[r²SCAN] amorphous InGaZnO4 of low density (5.24 g/cm³), Zn atom (bonded to 4 O; 3.20 Å from the defect) at an O vacancy holding one H (charge +1; as H on metal; the missing O was bonded to 1 In, 1 Ga and 1 Zn; nearest metals Zn at 1.8 Å, In at 2.0 Å, Ga at 2.8 Å, Zn at 3.0 Å and Zn at 3.3 Å) (remark: not checked against measurements; a learned potential made the glass; the structure isn't a minimum in HSE06; without the cell's charged background, about 0.2 eV higher per unit of positive charge; with the core hole its sign may differ): initial-state zinc 1s core-electron binding energy minus its mean value in the film without defects = -0.14 eV, defect-induced initial-state shift in the Zn 1s binding energy of the same atom = 0.02 eV